- reaction Ru(C6H6)(chd)* → Ru(cyclo[CH2CHCHCHCHCH])(C6H6)* + H* on Ru(10-11), chd: 1,3-cyclohexadiene: harmonic transition-state theory on RPBE//rev-vdW-DF2 log10 of the rate constant of the forward reaction in s⁻¹ at 200 °C 3.8, log10 of the rate constant of the forward reaction in s⁻¹ at 300 °C 5.4, log10 of the rate constant of the forward reaction in s⁻¹ at 400 °C 6.6, log10 of the reactive sticking coefficient at 300 °C -11.6
- reaction Ir(EtCp)(cod)* → Ir(cyclo[C(CHCH3)CHCHCHCH])(cod)* + H* on Ir(111) precovered with 3.7 CO per nm², 1.61 nm² cell, cod: 1,5-cyclooctadiene: r2SCAN+rVV10//rev-vdW-DF2 (remark: the same calculation in rev-vdW-DF2 missed its lab check on clean surfaces' barriers) activation barrier relative to the adsorbed reactant 0.59 eV
- bilayer Al2Se3 in the α-In2Se3 structure, fourfold sides pointing away from the interface, on the sliding path from AbBcA BaCcB to AbBcA CbAaC stacking, sites lettered from the bottom, anions in capitals: r2SCAN+rVV10 (remark: not checked against measurements) shear-type domain boundary energy (Frenkel-Kontorova) 0.748 eV/nm, energy per unit length of a tensile strain soliton (FK model) 1.279 eV/nm, tensile soliton width (Frenkel-Kontorova model) 8.36 nm
- amorphous Al2O3 with 7.2 OH per nm², band of the O-H stretch of OH bonded to Al (the lower in wavenumber of 2 such; one mode per cell) at the reacting site before the step O-H* + HfCl4 → O-HfCl3* + HCl, 1.1 nm² cell: rev-vdW-DF2 (remark: not checked against measurements; one small patch, and a learned potential made the glass; other bonds also changed, which the equation doesn't show) out-of-plane IR intensity per cell 27 km/mol
- monoclinic (P21/c) HfO2 with Sc on 12.5% of the cation sites and Mo on 6.25% of the cation sites, stress-free, one quasi-random Hf26Sc4Mo2O64 cell: r2SCAN+rVV10 (remark: not checked against measurements) Hill bulk modulus, BH 175 GPa, G_VRH 98 GPa
- a-SiO2 carrying 2.1 trimethylsilyloxy groups and 2.1 OH per square nanometre, surface C atom (bonded to 3 H, and to C of the adsorbate; 0.2 Å below the adsorbate-free surface's top heavy atom) beside reacted 2,2,6,6-tetramethyl-3,5-heptanedione (enol) (turned into C12H23O2 (with CH3 from the slab, on Si)), coverage 0.69 per nm²: HSE06 ΔSCF on r2SCAN+rVV10 geometries (remark: its lab check passed, but had no case like this; one small patch, and a learned potential made the glass; the surface is metastable, as it has a lower form; other products may be lower) C 1s BE (vs. E_vac of the adsorbate-free surface, one-point calibration to experiment) 289.02 eV
- the reaction CH3OH* → CH3O* + H* on Mo(110) precovered with 1.8 CH2CHCHCH2 per nm², 1.12 nm² cell: r2SCAN+rVV10//rev-vdW-DF2 (remark: the same calculation in rev-vdW-DF2 missed its lab check on clean surfaces' barriers; the layer has a lower arrangement that the search missed) activation barrier relative to the adsorbed reactant 0.04 eV, activation energy of the reverse reaction from the separately adsorbed products 1.86 eV, ΔEa,app (covered − clean), with gas-phase reference states -0.08 eV
- TiN(100) surface without adsorbates, reaction SiH2Cl2 → SiH2Cl* + Cl* (dissociative adsorption), 1.16 nm² cell: transition-state theory on rev-vdW-DF2//r2SCAN+rVV10 (remark: r2SCAN+rVV10 missed its lab check on barriers; its electronic state is in doubt) log₁₀ of the first-order rate constant for reaction from the adsorbed state, in s⁻¹, at 100 °C 8.9, log₁₀ of the first-order rate constant for reaction from the adsorbed state, in s⁻¹, at 200 °C 9.9, log₁₀ of the first-order rate constant for reaction from the adsorbed state, in s⁻¹, at 300 °C 10.6, log₁₀ of the first-order rate constant for reaction from the adsorbed state, in s⁻¹, at 400 °C 11.0